{"compound": "Si3N4", "system": "recoiling Si atom, β-Si3N4 structure, bonded to 4 N, 182-atom cell at 0 K, kicked along [-0.23 -0.31 0.54 1], 41° from pointing at a bonded neighbour, on a line that passes 0.8 Å from the N atom 3.8 Å ahead, one trajectory after a recoil of 56.3 eV", "method": "r²SCAN", "remark": "not checked against measurements; run without spin, though a magnetic state lies lower", "energy stored in the relaxed damage [eV]": 14.99}